DFT results

gaseous HfO(OH)2, name: dihydroxooxohafnium by ωB97X-D3(BJ) → Hirshfeld charge on Hf 1.01 e, partial charge (Hirshfeld) of the lone O on central Hf -0.54 e, Hirshfeld q(OH) per ligand -0.23 e
one Cl atom replacing one O atom in amorphous Ga-Zn oxide (Ga:Zn atomic ratio 1:5), O site originally coordinated by Ga (1.82 Å) and three Zn (1.94, 2.07 and 2.11 Å) by DFT (r2SCAN) (remark: a learned potential made the glass; not checked against measurements; one site in one model) → energy change on filling the oxygen vacancy from ½Cl₂ (charge 0 before and +1 after, Fermi level at the conduction band edge, negative if favourable) -1.44 eV, energy change on filling the oxygen vacancy from ½Cl₂ (charge +2 before and +1 after, Fermi level at the conduction band edge, negative if favourable) -1.70 eV